Calculated properties

According to r2SCAN+rVV10, a freestanding AlN thin film with (0001) orientation and 6 cation layers derived from the wurtzite structure (P63mc) (adsorption of NH2⁻ at the positive polar face and H⁺ at the opposite face, each at an areal density of 4 per 33 Å², 2×2 cell) (remark: not checked against measurements; includes the effect of the field from its faces' net charge) has an excess normal force per unit width per face along the 6.20 Å cell edge (positive in tension) of 0.29 N/m, a surface excess stress per side of the slab, at right angles to the 6.20 Å cell axis (negative if compressive) of 0.63 N/m and an abs. excess shear stress (per face, along the 6.20 Å cell axis) of 0.00 N/m.